Simulation summary

| Formula | Case | Method | Remark | Areal density of O(film)–W(electrode) contacts [per nm²] | Shortest distance from a film oxygen atom to an electrode tungsten atom [Å] | Mean separation of film O and electrode W atoms in contact across the interface [Å] | Areal density of Zr(film)–W(electrode) contacts [per nm²] | Shortest distance from a film zirconium atom to an electrode tungsten atom [Å] | Mean separation of film Zr and electrode W atoms in contact across the interface [Å] |
|---|---|---|---|---|---|---|---|---|---|
| orthorhombic (Pca2_1) Hf0.5Zr0.5O2(001) ferroelectric capacitor with W(110) electrodes at zero bias | 8 cation planes thick, ordered alloy, bcc W strained to fit the film, abrupt single-domain model, polarization counted from cubic fluorite, with 1/6 O removed for each outermost cation at its top interface, polarized away from the top interface, at the interface that the polarization points toward | r²SCAN+rVV10 | not checked against measurements | 8.8 | 2.02 | 2.09 | 15.1 | 2.81 | 3.25 |